DFT results

We ran HSE on the Ge_Si–Si_i center in Si-I (total magnetic moment 1 μB for q = +1 and 0 μB for q = 0, metastable configuration at q = +1) (remark: it has rearranged away from the named sites; one charge is never the lowest (negative U); such values missed their lab check) and found that its free-to-bound emission linewidth at 0 K (electron capture in charge state +1) is 0.13 eV. We ran DD-r²SCAN on the Be_Si–Mg_Si center in 4H-SiC (hh configuration (hexagonal Si site + hexagonal Si site), total magnetic moment 1 μB for q = -1 and 0 μB for q = -2, metastable configuration for q = -2) (remark: the spin is unsure; such values missed their lab check) and found that its free-to-bound emission linewidth at 0 K (electron capture in charge state -1) is 0.43 eV and its free-to-bound emission linewidth at 0 K (hole capture in charge state -2) is 0.36 eV.